DFT results

* the gas-phase dissociative electron attachment e⁻ + Fe(CO)3(NMe3) → Fe(CO)2(NMe3)⁻ + CO: B2GP-PLYP-D3(BJ)//ωB97X-D3(BJ) (remark: not checked against measurements; the double hybrid and the other functionals disagree; spin-contaminated; a ground state's spin is unsure) thermochemical threshold at 0 K 2.19 eV